DFT results

formula; symmetry; system; method; result
Co2FeNi3; C2/m; at 10 GPa; GGA-PBEsol; net magnetization 1.29 Bohr magnetons per atom
AlAsO4; I-4; -; GGA-PBE; calculated Eg^dir 4.376 eV